Calculated properties

a (110)-oriented Pd3Cu2 surface [P4/mmm] was studied in r²SCAN, where its E_vac − E_F equals 5.0 eV.
a (01-12)-oriented CoNi8 surface [P-3m1] was studied in r²SCAN, where its E_vac − E_F equals 4.8 eV.